DFT (PBEsol) gives MgZnSi2P4 [I-4, no. 82] a formation energy of -0.35 eV atom⁻¹. DFT (PBEsol) predicts that LaAlTa2O8 [Imm2, no. 44] has a formation energy of -3.01 eV atom⁻¹. N12 predicts that PbHg5S2Te4 [P3m1] has a formation energy of -0.08 eV atom⁻¹. r²SCAN+SOC predicts that Ca2PbSb2 [Immm] has a formation energy of -0.80 eV atom⁻¹. DFT (PBEsol) gives D019 MoIr3 a formation energy of -0.35 eV atom⁻¹. optB88-vdW gives Ba2Ca2O2SeTe [P3m1, no. 156] (remark: doubtful: it includes the strain energy of another functional's geometry) a formation energy of -2.39 eV atom⁻¹. WC gives V6WSn [Pm-3, no. 200] a formation energy of -0.06 eV atom⁻¹. PET-OMat-S+D3(BJ) (machine-learned potential) gives ordered AlP0.25Sb0.75 [P-4m2, no. 115] a formation energy of -0.14 eV atom⁻¹. DFT (PBEsol) gives Al3GaO4 [C2] a formation energy of -2.20 eV atom⁻¹. DFT-LDA predicts that Hf3Se2 [I4/mmm, no. 139] has a formation energy of -1.00 eV atom⁻¹. r²SCAN+SOC predicts that Be2Zn3S3Te2 [R3m, no. 160] (remark: doubtful: it includes the strain energy of another functional's geometry) has a formation energy of -0.73 eV atom⁻¹. DFT (PBEsol) gives Li2Si [R-3m, no. 166] a formation energy of -0.22 eV atom⁻¹. DFT (PBEsol) gives Mg2As2S4BrCl [Cm, no. 8] a formation energy of -0.90 eV atom⁻¹. DFT (r2SCAN) predicts that SrAu2SiS3Se [P1, no. 1] has a formation energy of -0.92 eV atom⁻¹. hybrid DFT (HSE06) gives Ca2CdSeO6 [R-3, no. 148] a formation energy of -1.75 eV atom⁻¹. rev-vdW-DF2 gives Cu4AgIn [Cmmm, no. 65] a formation energy of 0.04 eV atom⁻¹.